formula, theory, remark, result
Ge diffusion along the Σ9 (221)[1-10] STGB in fcc Cu, RPBE, the same calculation in r2SCAN missed its lab check, "sum of migration energy along [1-10] and any defect formation energy 0.83 eV; sum of migration energy along [11-4] and any defect formation energy 0.89 eV; change in diffusion activation energy from bulk to boundary (direction of lowest activation energy) -0.68 eV; lowest grain-boundary diffusion activation energy relative to bulk, including the segregation energy -0.87 eV"
O diffusion along the Σ13 (31-40)[0001] symmetric tilt grain boundary in hcp Ru, RPBE, the same calculation in r2SCAN missed its lab check, "sum of migration energy along [0001] and any defect formation energy 0.78 eV; sum of migration energy along [5-720] and any defect formation energy 1.52 eV; change in diffusion activation energy from bulk to boundary (direction of lowest activation energy) -0.21 eV; lowest grain-boundary diffusion activation energy relative to bulk, including the segregation energy -1.93 eV"
boron diffusing along a symmetric Σ3 (112)[1-10] tilt grain boundary in BCC molybdenum, RPBE, the same calculation in r2SCAN missed its lab check, "sum of migration energy along [1-10] and any defect formation energy 1.79 eV; sum of migration energy along [11-1] and any defect formation energy 1.79 eV; change in diffusion activation energy from bulk to boundary (direction of lowest activation energy) 0.59 eV; lowest grain-boundary diffusion activation energy relative to bulk, including the segregation energy -0.63 eV"
Au self-diffusion along the symmetric Σ5 [001] tilt boundary with (310) boundary plane in fcc Au, DFT-r2SCAN, this method missed its lab check; may depend on the cell's width, sum of migration energy along [1-30] and any defect formation energy 0.52 eV; change in diffusion activation energy from bulk to boundary (direction of lowest activation energy) -0.51 eV
Zn diffusion along the Σ9 (221)[1-10] STGB in fcc Al, DFT-r2SCAN, this method missed its lab check, "sum of migration energy along [1-10] and any defect formation energy 0.79 eV; sum of migration energy along [11-4] and any defect formation energy 0.98 eV; change in diffusion activation energy from bulk to boundary (direction of lowest activation energy) -0.61 eV; lowest grain-boundary diffusion activation energy relative to bulk, including the segregation energy -0.76 eV"
transgranular (lattice) diffusion of Te in fcc Ag, DFT-r2SCAN, this method missed its lab check, activation energy for diffusion (including any defect formation energy) 1.19 eV
host-atom diffusion along the Σ9 (114)[1-10] symmetric tilt CSL boundary in Rh (fcc), RPBE, the same calculation in r2SCAN missed its lab check, sum of migration energy along [1-10] and any defect formation energy 2.08 eV; sum of migration energy along [22-1] and any defect formation energy 2.47 eV; change in diffusion activation energy from bulk to boundary (direction of lowest activation energy) -1.36 eV
B in bcc W (lattice diffusion), DFT-r2SCAN, this method missed its lab check, activation energy for diffusion (including any defect formation energy) 1.70 eV